First-principles data

## ordered Ge0.5Si0.5O2 (No. 43), under uniaxial strain of -1.5% in the [001] direction
rigid-ion Morse (force field) results
total energy per atom referenced to zero strain: 0.776 meV atom⁻¹
longitudinal stress in uniaxial tension (+) or compression (−): -1.051 GPa

## orthorhombic tridymite (SiO2) (C2221), +5.4% shear strain between [001] and [100]
non-SCC DFTB (tight binding) results
total energy per atom referenced to zero strain: 3.467 meV atom⁻¹
shearing stress (τ): 1.470 GPa

## ZnIn2Se4 (No. 160), (0001) biaxial strain, ε = +2%
SevenNet-0+D3(BJ) (machine-learned potential) results
total energy per atom referenced to zero strain: 4.842 meV atom⁻¹
average in-plane stress (σxx + σyy)/2 (tensile > 0): 1.450 GPa

## Pb7STe6 (No. 12), (001) biaxial strain, ε = -0.5%
SevenNet-0 (machine-learned potential) results
total energy per atom referenced to zero strain: 0.365 meV atom⁻¹
average in-plane stress (σxx + σyy)/2 (tensile > 0): -0.342 GPa

## triclinic CuWO4, (001) biaxial strain, ε = +1.2%
PET-OMat-S (machine-learned potential) results
total energy per atom referenced to zero strain: 2.040 meV atom⁻¹
average in-plane stress (σxx + σyy)/2 (tensile > 0): 2.248 GPa

## Ni2Cu2Al3 (I4mm), +1.2% biaxial strain in the (001) plane
PET-MAD-S 1.6 (machine-learned potential) results
total energy per atom referenced to zero strain: 1.592 meV atom⁻¹
average in-plane stress (σxx + σyy)/2 (tensile > 0): 1.834 GPa

## Sr3Mg2Ag2Bi4 (No. 164), biaxially strained by +2.4% in the (0001) plane, cell otherwise fixed
vdW-DF2 results
total energy per atom referenced to zero strain: 10.35 meV atom⁻¹
average in-plane stress (σxx + σyy)/2 (tensile > 0): 1.934 GPa

## Bi2Ge2O7 (No. 227), +2.4% [001] uniaxial strain, lateral dimensions fixed
PET-OMAD-S+D3(BJ) (machine-learned potential) results
total energy per atom referenced to zero strain: 6.055 meV atom⁻¹
longitudinal stress in uniaxial tension (+) or compression (−): 6.768 GPa

## Te2I (C2/m), +2.25% shear strain between [001] and [010]
r2SCAN+D3(BJ) results
total energy per atom referenced to zero strain: 0.787 meV atom⁻¹
shearing stress (τ): 0.288 GPa

## NiAs-type AlP (No. 194), (11-20) biaxial strain, ε = -1.5%
GFN1-xTB (tight binding) results
total energy per atom referenced to zero strain: 3.216 meV atom⁻¹
average in-plane stress (σxx + σyy)/2 (tensile > 0): -1.987 GPa

## RuB (No. 187), under uniaxial strain of -1.6% in the [11-20] direction
PET-OMAD-S (machine-learned potential) results
total energy per atom referenced to zero strain: 3.556 meV atom⁻¹
longitudinal stress in uniaxial tension (+) or compression (−): -7.148 GPa

## ordered HfTe0.25Se0.75 (No. 5), (010) biaxial strain, ε = +1.6%
PET-OMAD-S (machine-learned potential) results
total energy per atom referenced to zero strain: 7.044 meV atom⁻¹
average in-plane stress (σxx + σyy)/2 (tensile > 0): 3.479 GPa

## SrO2 (No. 139), under uniaxial strain of +1% in the [100] direction
r2SCAN results
total energy per atom referenced to zero strain: 0.649 meV atom⁻¹
longitudinal stress in uniaxial tension (+) or compression (−): 1.470 GPa

## MgHg2ZnTe4 (P-4m2), +1% uniaxial strain along [001]
CHGNet 0.3.0 (machine-learned potential) results
total energy per atom referenced to zero strain: 0.054 meV atom⁻¹
longitudinal stress in uniaxial tension (+) or compression (−): 0.051 GPa

## La5InSe4 (No. 87), +2% [110] uniaxial strain, lateral dimensions fixed
PET-OMat-S (machine-learned potential) results
total energy per atom referenced to zero strain: 3.736 meV atom⁻¹
longitudinal stress in uniaxial tension (+) or compression (−): 1.941 GPa

## Pb4SnSe3Te2 (No. 107), (001) biaxial strain, ε = -2%
PET-OMAD-S (machine-learned potential) results
total energy per atom referenced to zero strain: 10.22 meV atom⁻¹
average in-plane stress (σxx + σyy)/2 (tensile > 0): -2.845 GPa

## C2H12Ga2N2 (No. 14), +1.5% shear deformation between [001] and [010]
r2SCAN+D3(BJ) results
total energy per atom referenced to zero strain: 0.109 meV atom⁻¹
shearing stress (τ): 0.132 GPa

## In6GaAs6Sb (No. 160), (0001) biaxial strain, ε = +1.2%
PET-OMat-S (machine-learned potential) results
total energy per atom referenced to zero strain: 2.563 meV atom⁻¹
average in-plane stress (σxx + σyy)/2 (tensile > 0): 1.135 GPa

## Ti2FeIr2PdZnGa (I212121), +1.2% uniaxial strain along [100]
SevenNet-l3i5 (machine-learned potential) results
remark: doubtful: it relaxed to a cell whose proportions differ from the given one's by over 8%
total energy per atom referenced to zero strain: 0.307 meV atom⁻¹
longitudinal stress in uniaxial tension (+) or compression (−): 0.504 GPa

## Hg2PoTe (P4/mmm), +1% uniaxial strain along [110]
PET-MAD-S 1.6 (machine-learned potential) results
total energy per atom referenced to zero strain: 0.428 meV atom⁻¹
longitudinal stress in uniaxial tension (+) or compression (−): 0.422 GPa

## Ba2Ag4CuGe3 (No. 115), biaxially strained by +1.5% in the (001) plane, cell otherwise fixed
PET-OMAD-S (machine-learned potential) results
total energy per atom referenced to zero strain: 3.823 meV atom⁻¹
average in-plane stress (σxx + σyy)/2 (tensile > 0): 1.798 GPa

## Ga7AlN4P4 (No. 156), +3.38% shear deformation between [0001] and [11-20]
PBEsol results
total energy per atom referenced to zero strain: 2.747 meV atom⁻¹
shearing stress (τ): 1.675 GPa

## C6FI2N3O6 (No. 5), +2% [001] uniaxial strain, lateral dimensions fixed
rVV10 results
total energy per atom referenced to zero strain: 0.764 meV atom⁻¹
longitudinal stress in uniaxial tension (+) or compression (−): 0.671 GPa

## NbVF6 (No. 139), biaxially strained by +2% in the (110) plane, cell otherwise fixed
MACE-MPA-0 (machine-learned potential) results
total energy per atom referenced to zero strain: 8.797 meV atom⁻¹
average in-plane stress (σxx + σyy)/2 (tensile > 0): 3.818 GPa

## Z-phase NbCrN, under uniaxial strain of +1% in the [110] direction
MACE-MPA-0 (machine-learned potential) results
total energy per atom referenced to zero strain: 1.440 meV atom⁻¹
longitudinal stress in uniaxial tension (+) or compression (−): 4.047 GPa

## GaIn3N2Sb2 (No. 6), +2.4% [001] uniaxial strain, lateral dimensions fixed
MACE-MPA-0 (machine-learned potential) results
remark: doubtful: it relaxed to a cell whose proportions differ from the given one's by over 8%
total energy per atom referenced to zero strain: 1.706 meV atom⁻¹
longitudinal stress in uniaxial tension (+) or compression (−): 0.937 GPa

## FeS2I (C2/m), +3% biaxial strain in the (001) plane
PBEsol results
remark: doubtful
total energy per atom referenced to zero strain: 16.95 meV atom⁻¹

## Sr3Al3Si2SbO14 (P321), -1.5% biaxial strain in the (0001) plane
MACE-MPA-0 (machine-learned potential) results
total energy per atom referenced to zero strain: 3.266 meV atom⁻¹
average in-plane stress (σxx + σyy)/2 (tensile > 0): -2.704 GPa

## Ge2S3H2 (No. 148), biaxially strained by +1.5% in the (0001) plane, cell otherwise fixed
r2SCAN+D3(BJ) results
total energy per atom referenced to zero strain: 0.526 meV atom⁻¹
average in-plane stress (σxx + σyy)/2 (tensile > 0): 0.396 GPa

## Ti6NbAl5 (Cmmm), +1.6% biaxial strain in the (010) plane
PET-OMAD-S (machine-learned potential) results
total energy per atom referenced to zero strain: 5.642 meV atom⁻¹
average in-plane stress (σxx + σyy)/2 (tensile > 0): 3.399 GPa

## VPd5 (No. 65), (100) biaxial strain, ε = -2.4%
PET-OMat-S (machine-learned potential) results
total energy per atom referenced to zero strain: 12.14 meV atom⁻¹
average in-plane stress (σxx + σyy)/2 (tensile > 0): -5.833 GPa

## Nb6CuAsP (No. 174), (0001) biaxial strain, ε = +2.4%
PET-MAD-S 1.6 (machine-learned potential) results
total energy per atom referenced to zero strain: 17.33 meV atom⁻¹
average in-plane stress (σxx + σyy)/2 (tensile > 0): 6.714 GPa